Simulation summary

## a-InGaZnO4 cooled at a rate of 270 × 10¹² K/s, Zn atom (with a share of the trapped electrons; neighbours O at 1.99, 2.12 and 2.15 Å; nearest metal Zn at 2.50 Å; 1.81 Å from the defect) at an O vacancy holding one H (charge -1; as H on metal; the missing O was bonded to 1 In, 1 Ga and 2 Zn; nearest metals Zn at 1.7 Å, Zn at 1.8 Å, Ga at 1.8 Å, In at 2.6 Å and Zn at 3.3 Å)
LAK ΔSCF on r2SCAN geometries results
remark: not checked against measurements; a learned potential made the glass; it may ionize in a larger cell; metals trap two of the electrons, and in HSE06 such forms are almost never as stable as charge +1; without the cell's charged background, about 0.2 eV higher per unit of positive charge
core-level Zn 2p binding-energy shift (relative to its element's mean in the defect-free film): -0.10 eV